Calculated properties

## monoclinic Pt2S2SeTe (Pm)
r2SCAN meta-GGA results
density of states within about 0.4 eV of the Fermi level: 0.206 states/eV per atom

## tetragonal CuO (copper(II) oxide) (P42/mmc), (101) surface plane, film thickness 5.1 Å
rev-vdW-DF2 results
remark: doubtful: it includes the strain energy of another functional's geometry
surface energy: 0.75 J/m²